DFT results

The (100) surface of Li3Pt4Al in Im-3m was studied in r2SCAN meta-GGA, where its surface energy γ equals 1.77 J/m².
As1 B3 Ca1 Cu1 in I4/mmm, no. 139 was studied in r2SCAN meta-GGA, where its cell volume per atom equals 13.0 Å^3/atom.
Within r2SCAN+rVV10, Sb1 Sc2 Te1 in R-3m, no. 166 is found to have a cell volume per atom of 25.2 Å^3/atom.
Mg2GaSbTe2 in P3m1 (start: r²SCAN, carriers: holes) was studied in G0W0@r2SCAN, with spin-orbit coupling where it matters, at 300 K, where its G0W0 hole density-of-states effective mass equals 0.43 m_0.
Within a model fitted to full electron-phonon transport (PBEsol, on bands fitted to HSE06's), Cd1 Mg5 S6 in C2/m, no. 12 is found to have a peak directionally averaged thermoelectric power factor for holes, predicted by a model fit to full matrix elements of 2.9 μW/(cm K²).
Ca1 Mg2 P2 in P-3m1, no. 164 was studied in r2SCAN with independent particles and G0W0's gap, where its Abbe number equals 11.6, its polarization anisotropy of the absorption onset equals 0.11 eV, its high-frequency dielectric constant ε$_{∞}$ in the independent-particle approximation equals 6.48, its theoretical maximum solar cell efficiency for a film 500 nm thick equals 0.5 % and its α at λ = 589 nm equals 0.00 per μm.
Sc10C3Se9 in C2/m (temperature: 300) was studied in Boltzmann equation in PET-MAD, on a structure that the potential relaxed and DFT didn't, where its mean lattice thermal conductivity κ$_{L}$ at room temperature (BTE, machine learning potential) equals 3.44 W m⁻¹ K⁻¹, its κ$_{L}$ along the highest-κ$_{L}$ direction (BTE, MLIP, 300 K) equals 3.83 W m⁻¹ K⁻¹, its κ$_{L}$ along the lowest-κ direction at room temperature (MLIP, BTE) equals 3.10 W m⁻¹ K⁻¹, its max-to-min anisotropy ratio of the phonon thermal conductivity at room temperature from BTE calculations with a machine-learned force field equals 1.24, its MLIP-BTE average κ$_{lat}$ at room temperature with no isotope scattering equals 3.49 W m⁻¹ K⁻¹ and its average phonon linewidth-to-frequency ratio at room temperature from the Boltzmann transport equation with a machine-learned interatomic potential equals 2.10 %.
Mn2 O6 Pt1 in Pbcn, no. 60 was studied in HSE06, on the structure from r2SCAN+U, where its ε$_{∞}$ (HSE06) equals 8.64.
As1 Bi4 Mg5 Se15 Y15 in Pmm2, no. 25 was studied in r2SCAN+rVV10, for the best-conducting or the mean polarisation, where its E$_{pl}$ of the lowest plasmon mode (best-conducting or average polarization) equals 1.59 eV.
Within r2SCAN+rVV10, Co5 Ge5 Li3 Sc1 Ti1 V3 in Cm, no. 8 is found to have a formation enthalpy of -0.42 eV atom⁻¹.
AlCH in P4/nmm was studied in r2SCAN+rVV10, where its cell volume per atom equals 10.9 Å^3/atom.
Within r2SCAN+rVV10, La1 Sb3 V1 in Pbcm, no. 57 is found to have a ρ of 7.13 g/cm^3, an E$_{hull}$ (compound itself excluded from the hull) of -1 meV atom⁻¹, a cohesive energy of the solid of 4.25 eV atom⁻¹ and an electronic density of states at the Fermi level N(E$_{F}$) of 0.41 per eV per atom.